Simulation summary

DFT-LDA gives the W_Fe defect in tetrataenite (FeNi) (1 in 16) a density of states within about 0.4 eV of the Fermi level of 0.957 states/eV per atom, a spin polarisation near the Fermi level of -27.38 %, a net spin moment of the cell of 44.96 μB and a largest spin moment on one atom of 2.531 μB.
DFT (r2SCAN) gives the V_P⁰ defect (site 3 of 3) in As2In6P3Sb (Pm, monoclinic) (24-atom cell, from the pure elements) a formation energy of 2.81 eV.